compound & symmetry & case & functional & remark & Seebeck coefficient at 300 K (doping 1e+18 per cm³) [μV/K] & Seebeck coefficient at 300 K (doping 1e+19 per cm³) [μV/K] & Seebeck coefficient at 300 K (doping 1e+20 per cm³) [μV/K] & Seebeck coefficient at 300 K (doping 1e+21 per cm³) [μV/K] \\
\hline
Ba3Ge6O9N4 & P3 & holes & HSE06 + SOC & The holes are so heavy that they may hop rather than move in bands, which the calculation assumes & 767 & 568 & 369 & 166 \\